DFT results

the gas-phase dissociative ionization e⁻ + RhMeCl → RhMe⁺ + Cl + 2 e⁻ was studied in B2GP-PLYP-D3(BJ)//ωB97X-D3(BJ) (remark: not checked against measurements; spin-contaminated), where its reaction threshold energy from thermochemistry at 0 K equals 11.30 eV.
Within B2GP-PLYP-D3(BJ)//ωB97X-D3(BJ), the AlCl2⁺ + NH2 + 2e⁻ channel in electron ionization of gas-phase AlCl2(NH2) (remark: not checked against measurements) is found to have a reaction threshold energy from thermochemistry at 0 K of 12.35 eV.
Within PBE0-D3(BJ)//ωB97X-D3(BJ), the gas-phase ion-pair formation e⁻ + Sn(CH2tBu)Cl3 → SnCl3⁻ + CH2tBu⁺ (rearranged) + e⁻ (remark: not checked against measurements) is found to have a reaction threshold energy from thermochemistry at 0 K of 5.21 eV.
the appearance of H⁺ from gaseous TaHCl4 under electron impact (co-products: TaCl4 + 2 e⁻) was studied in B2GP-PLYP-D3(BJ)//ωB97X-D3(BJ) (remark: not checked against measurements), where its reaction threshold energy from thermochemistry at 0 K equals 16.02 eV.
Within CCSD(T)//ωB97X-D3(BJ), the appearance of F⁺ from gaseous YF2 under electron impact (co-products: YF + 2 e⁻) (remark: not checked against measurements) is found to have a reaction threshold energy from thermochemistry at 0 K of 23.50 eV.
Within ωB97M-V//ωB97X-D3(BJ), the gas-phase dissociative ionization e⁻ + BMe2(AsH3) → BMe(AsH3)⁺ + CH3 + 2 e⁻ (remark: not checked against measurements; the neutral has a lower form) is found to have a reaction threshold energy from thermochemistry at 0 K of 10.11 eV.
Within B2GP-PLYP-D3(BJ)//ωB97X-D3(BJ), the gas-phase dissociative electron attachment e⁻ + SiH2MeCl → SiH2Me + Cl⁻ (remark: not checked against measurements) is found to have a reaction threshold energy from thermochemistry at 0 K of 1.23 eV.
Within r²SCAN-D4//ωB97X-D3(BJ), the gas-phase dissociative ionization e⁻ + Cr(PF3)3 → Cr(PF3)2 + PF3⁺ + 2 e⁻ (remark: not checked against measurements; a ground state's spin is unsure) is found to have a reaction threshold energy from thermochemistry at 0 K of 12.34 eV.
Within B2GP-PLYP-D3(BJ)//ωB97X-D3(BJ), the gas-phase dissociative electron attachment e⁻ + IrMeF → IrMe⁻ + F (remark: not checked against measurements; a ground state's spin is unsure; spin-contaminated) is found to have a reaction threshold energy from thermochemistry at 0 K of 2.96 eV.
Within ωB97M-V//ωB97X-D3(BJ), dissociative ionization of gas-phase IrHF by electron impact to give IrF⁺ + H + 2e⁻ (remark: not checked against measurements; a ground state's spin is unsure) is found to have a reaction threshold energy from thermochemistry at 0 K of 12.19 eV.
O2CH⁻ formation from gaseous SiCl3(O2CH) by electron-induced ion-pair dissociation, leaving SiCl3⁺ was studied in r²SCAN-D4//ωB97X-D3(BJ) (remark: not checked against measurements), where its reaction threshold energy from thermochemistry at 0 K equals 9.33 eV.
Within r²SCAN-D4//ωB97X-D3(BJ), the gas-phase dissociative ionization e⁻ + Ti(OtBu)3 → Ti(OtBu)2 + OtBu⁺ (rearranged) + 2 e⁻ (remark: not checked against measurements) is found to have a reaction threshold energy from thermochemistry at 0 K of 10.65 eV.
free-electron attachment to gas-phase Sb(SH) producing the atomic antimony anion and neutral SH was studied in CCSD(T)//ωB97X-D3(BJ) (remark: not checked against measurements), where its reaction threshold energy from thermochemistry at 0 K equals 1.25 eV.
Within CCSD(T)//ωB97X-D3(BJ), the gas-phase dissociative ionization e⁻ + HCOOMe → CH2OCHO⁺ + H + 2 e⁻ (parent molecule: methyl formate) is found to have a reaction threshold energy from thermochemistry at 0 K of 11.98 eV.
Within CCSD(T)//ωB97X-D3(BJ), the gas-phase dissociative electron attachment e⁻ + AlMe2(PH3) → AlMe(PH3)⁻ + CH3 (remark: not checked against measurements) is found to have a reaction threshold energy from thermochemistry at 0 K of 2.06 eV.
dissociative electron attachment to gas-phase GeF2Br2 yielding GeFBr2⁻ + F was studied in B2GP-PLYP-D3(BJ)//ωB97X-D3(BJ) (remark: not checked against measurements), where its reaction threshold energy from thermochemistry at 0 K equals 1.27 eV.